Simulation summary

Within BEEF-vdW, MnHgTe2 [R-3m, No. 166] (remark: doubtful: it includes the strain energy of another functional's geometry) is found to have a formation energy of -0.08 eV per atom.
Within MS1, a (100) film of SrAuP (about 8 Å thick (on the ordered crystal's own axes), with Hg for the outermost Au) is found to have a work function of 3.10 eV.
Within r2SCAN+D3(BJ)-ATM, a neutral rhodium vacancy (V(Rh)) (site 2 of 4) in Sc3Rh7P4 [C2/m, No. 12] (periodic cell with 28 atoms) (remark: doubtful: the average over energy may be far from the value at the Fermi level itself, and can even change the other way) is found to have a density of states within about 0.4 eV of the Fermi level of 0.511 states/eV per atom.
Within MS0, neutral lanthanum on the yttrium site (La(Y)) in LaYGaAl [F-43m, No. 216] (32-atom supercell, referenced to the pure elements) (remark: doubtful: it includes the strain energy of another functional's geometry) is found to have a formation energy of 0.24 eV.
The (010) surface of Ba2Cu2HfS5 [C2/m] (7.8 Å film) was studied in HISS, where its electron affinity equals 2.45 eV.
A 2D sheet of WSnS2Se2 was studied in rev-vdW-DF2, where its density of states within about 0.4 eV of the Fermi level equals 0.377 states/eV per atom.
A lanthanum atom occupying a calcium lattice site (La(Ca)) in Ba2CaMg3 [P4/mmm, No. 123] (sublattice concentration 1/4) was studied in rMS-RPBEl, where its density of states within about 0.4 eV of the Fermi level equals 0.950 states/eV per atom.
InGaSbAlAs4 [I-4, No. 82] was studied in TM (remark: doubtful: it includes the strain energy of another functional's geometry), where its energy of mixing from InGa2AlAs4 and InSb2AlAs4 in the I-4 structure equals 42.74 meV/atom.